Simulation summary

| Formula | Symmetry | System | Method | Remark | Energy difference ΔE with respect to the P31m ordered configuration [meV per atom] |
|---|---|---|---|---|---|
| SnSiGe2 | P3m1 | P3m1 order with 25% unlike pairs | r²SCAN | doubtful: it includes the strain energy of another functional's geometry | 1.837 |